Ge(100)-(2×1) with OH-Ge-Ge-H dimers, all oriented the same way along the row, reaction O-H* + ZnEt2 → O-ZnEt* + C2H6 (first ligand exchange), 1.28 nm² cell by rev-vdW-DF2//r²SCAN+rVV10 (remark: not checked against measurements) => adsorption energy before reaction (negative if bound) -0.65 eV, energy of reaction between isolated reactants and isolated products -1.30 eV, pre-desorption reaction energy, from separated reactants to adsorbed products -1.43 eV, desorption energy E<sub>des</sub> (gaseous product) 0.12 eV
Si(100)-2×1 with the dangling bond of every dimer atom saturated by one Cl, etch step (*Si)2(*SiCl)SiCl + CF3(g) → (*Si)2SiCl(CF3) + *SiCl• (CF3• breaking the Si-Si dimer bond), 1.18 nm² cell by rev-vdW-DF2//r²SCAN+rVV10 (remark: not checked against measurements) => reactant adsorption energy (negative if bound) -0.15 eV, energy of reaction (infinitely separated reactants to product) -0.33 eV
bare TiO<sub>2</sub>(101) (anatase), reaction Ta(NMe2)5 → Ta(NMe2)4* + NMe2* (dissociative adsorption), 1.16 nm² cell by r²SCAN+rVV10 (remark: not checked against measurements) => adsorption energy before reaction (negative if bound) -1.52 eV, E<sub>rxn</sub> (product vs. separated reactants) -1.58 eV, best-site reaction energy, separated reactants to product (best of the sites found) -2.68 eV
α-cristobalite SiO2(101) with 4.9 single silanols per nm², reaction O-Al(OH)(OiPr)* + H2O → O-Al(OH)2* + iPrOH (co-reactant's ligand exchange; following O-H* + AlMe2(OiPr) → O-AlMe(OiPr)* + CH4 and then O-AlMe(OiPr)* + H2O → O-Al(OH)(OiPr)* + CH4; the grafted Al is bonded to one O and one OH of the surface), 1.63 nm² cell by HSE06-D3(BJ)//r²SCAN+rVV10 with a ωB97M-V cluster correction (remark: not checked against measurements) => reactant adsorption energy (negative if bound) -0.91 eV, E(separated products) − E(separated reactants) 0.18 eV, pre-desorption reaction energy E<sub>rxn</sub> (vs. separated reactants) -0.72 eV, desorption energy of the gaseous byproduct 0.89 eV